Computed values

gallium monoarsenide (GaAs), Ge(Ga), charge +1, no free-carrier scattering, 1e20 defects/cm³ by r2SCAN + T-matrix and Boltzmann transport (remark: this method missed its lab check on dopants that give free carriers; the defect's scattering is probably a little low) => phonon thermal conductivity at 200 K 63.6 W/mK, phonon thermal conductivity at 400 K 29.1 W/mK, phonon thermal conductivity at 600 K 18.3 W/mK
elementary step Si2Cl6* → SiCl2SiCl3* + Cl* on the Si-terminated (011) surface of IrSi (axes b < a < c) by harmonic transition-state theory on RPBE//rev-vdW-DF2 => log10 of the reverse reaction rate per site in s⁻¹ at unit coverages and 300 °C -7.6, log10 of the reactive sticking probability at 300 °C -18.2
aqueous cleavage of the Si-Cl bond of Si(OSiH3)(OH)2-Cl (a cluster model of SiO2 with leftover Cl) by water, 3 further explicit waters, in pure water, direct path with no adduct by LC-ωPBE-D3(BJ)/SMD//B3LYP-D4 (remark: this method missed its lab check; the change with temperature is unreliable) => log10(k_Eyring/s⁻¹) per bond at 80 °C in pure water 5.1, log10(k_Eyring/s⁻¹) per bond at 160 °C in pure water 5.1
the gas-phase ligand exchange RhCl(CO)2 + AlH(CH3)2 → RhH(CO)2 + Al(CH3)2Cl by transition-state theory with Eckart tunneling on r2SCAN-D4//ωB97X-D3(BJ) (remark: not checked against measurements; in ωB97M-V at 300 °C it's limited by collisions, so only an upper bound; overstated, as the saddle lies below the reactants; the pair may be trapped as a complex) => decadic logarithm of the reaction rate constant in cm³ per molecule per second at 100 °C in the high-pressure limit -9.5, decadic logarithm of the reaction rate constant in cm³ per molecule per second at 200 °C in the high-pressure limit -9.4, decadic logarithm of the reaction rate constant in cm³ per molecule per second at 300 °C in the high-pressure limit -9.4, decadic logarithm of the reaction rate constant in cm³ per molecule per second at 400 °C in the high-pressure limit -9.4
hydroxylated m-ZrO2(-111) with 4.5 bridging OH/nm², reaction C3H9OSi* + H* → C3H10OSi at a full inhibitor layer of (dimethylamino)trimethylsilane (bound by SiMe3(NMe2) + H* → SiC3H9* + C2H7N; 3.0 per nm²), 1.33 nm² cell by optB88-vdW//r2SCAN+rVV10 (remark: r2SCAN+rVV10 missed its lab check on layers' densities and losses) => energy barrier to reaction 0.49 eV, ΔE_rxn to the adsorbed products 0.47 eV, reaction energy ΔE, products fully separated 1.99 eV, E_des of the gaseous product 1.52 eV
F–Al pair (neutral atoms, isolated), lowest electronic state found, the interaction energy over the bare nuclei's repulsion by scalar-relativistic r2SCAN (remark: not checked against measurements) => Coulomb screening factor for atoms 0.8 Å apart 0.0363, Coulomb screening factor for atoms 0.9 Å apart 0.0222, Coulomb screening factor for atoms 1 Å apart 0.0121, Coulomb screening factor for atoms 1.1 Å apart 0.00515, Coulomb screening factor for atoms 1.2 Å apart 0.000525, Coulomb screening factor for atoms 1.3 Å apart -0.00252
CH3NCH adsorbed on the Si-terminated CoSi2(111) surface precovered with 13.5 Si atoms/nm², 1.12 nm² cell by optB88-vdW//rev-vdW-DF2 (remark: the same calculation in rev-vdW-DF2 missed its lab check on clean surfaces; the surface itself rearranges) => formation energy w.r.t. CH4(g) + NH3(g) + H2(g) 1.85 eV, adsorption energy difference from the bare surface (positive if weaker) -0.03 eV
silicon (100) surface in the 2×1 reconstruction with one hydrogen atom bonded to each dimer atom, O atom (in C5H6F3O2; bonded to C, and to Si of the surface; accepting an H bond from O) of reacted trifluoroacetylacetone (enol) (turned into C5H6F3O2 (with H from the slab, on Si)), coverage 0.85 per nm² by r2SCAN on r2SCAN+rVV10 geometries (remark: other products may be lower) => net Bader charge of the oxygen atom in the ground state -1.39 e, Bader charge on core-ionised O, counting the hole's positive charge -0.82 e, Bader electron gain ΔN of the adsorbate in response to core ionization (overestimates the transferred charge) 0.19
HF on F/Ir(211) at an F precoverage of 12.8 atoms/nm², 1.09 nm² cell by rev-vdW-DF2 (remark: this method missed its lab check on clean surfaces; the layer rearranges into a higher form than its reference, and a lower one may exist; an adsorbed state may be short-lived; it binds differently on the clean surface) => adsorption energy difference from the bare surface (positive if weaker) -0.07 eV
wurtzite AlN with O on 12.5% of the anion sites and compensating vacancies on 4.17% of the cation sites, stress-free, Al46N42O6 cell by PBEsol (remark: the same calculation in r2SCAN+rVV10 missed its lab check) => ε∞ (E ⊥ c) 4.30, electronic contribution-only relative permittivity ε∞,33, 3 ∥ c 4.50
amorphous In-Ga-Zn oxide (In:Ga:Zn = 4:1:1), In atom (bonded to 6 O; 3.84 Å from the defect) at an O vacancy holding one H (charge -1; as H on metal; the missing O was bonded to 3 In and 1 Zn; nearest metals Zn at 1.6 Å, In at 2.1 Å, In at 2.2 Å, In at 3.6 Å and In at 3.7 Å) by LAK on r2SCAN geometries (remark: such values missed their lab check, which had only other elements; a learned potential made the glass; it may ionize in a larger cell; metals trap two of the electrons, and in HSE06 such forms are almost never as stable as charge +1; includes a lasting rearrangement of the glass) => C_Q (e²qQ/h) of ¹¹⁵In 134 MHz
titanium trialuminide (Al3Ti) in I4/mmm, #139, random vacancies on the Al sublattice, D022 structure, 6.2 per 100 lattice sites, or 8% of the Al sites by PBEsol => rms displacement u_rms of atoms from their lattice sites 0.04 Å, largest principal strain against the perfect crystal at equal volume (in any cell, uncertain by up to 2 points) 0.3 %
glassy SiO_x at x = 1.5 (Si44O66 structural model), reaction Si-O + HF → Si-F + H-O of one molecule with one Si-O bond, at one 1.63 Å bond picked as typical, with the attacked Si bonded to 3 O and 1 Si, and the leaving O to 2 Si at an angle of 137° to the bond by PBE0-D3(BJ) on r2SCAN+rVV10 geometries (remark: barely checked against measurements; the glass is a bond-switching model; probably about 0.2 eV too low, to judge by coupled cluster on molecules) => transition state energy ETS (referenced to the free gas and pristine glass) 1.06 eV, activation barrier ΔE‡ referenced to the molecule's most stable precursor state at the bond 1.51 eV
aluminium nitride (AlN), V(Al)–La(Al) complex, in the lowest form on its migration path by PBEsol (remark: not checked against measurements) => defect relaxation volume in charge state -3 at EF = E_VBM 18.4 Å³, charge-state -3 relaxation volume, Fermi level pinned to the conduction band edge -1.4 Å³
CHCCHCCH dissociation into CHCCH and CHC on the Si-terminated (011) surface of PtSi (lattice axes b < a < c) by RPBE//rev-vdW-DF2 (remark: not checked against measurements) => reaction energy E_rxn, non-interacting separate adsorbates 0.19 eV
Cl-adsorbed InP(110) (θ = 10.9 Cl/nm², initially adsorbate-free surface), reaction 1/2 Cl2(g) → Cl(surface), 1.47 nm² cell by RPBE//r2SCAN+rVV10 (remark: r2SCAN+rVV10 missed its lab check on metals; a rebuilt layer, which a real surface needn't reach) => coverage-averaged reaction energy, 0 → this coverage -1.29 eV, average ΔE of reaction over the coverage range from 8.2 per nm² to the present coverage -1.14 eV